Computed values

crystal & space group & theory & remark & result \\
\hline
Eu2BiSb2 & Immm & hybrid DFT (HSE06) & without LO-TO splitting & highest optical phonon frequency at Γ 135 cm^-1 \\
WRu3Si4 (tungsten ruthenium silicide) & #146 & hybrid DFT (HSE06) & - & E_f -0.6 eV/atom \\